Simulation summary

According to phonons alone in PBEsol, at 300 K, GaPt (Pnma) has an electronic mean free path ℓ at room temperature of 11.3 nm.
At the phonons alone in PBEsol, at 300 K level, Cu4Se3S (P-43m) shows an electronic mean free path ℓ at room temperature of 4.6 nm.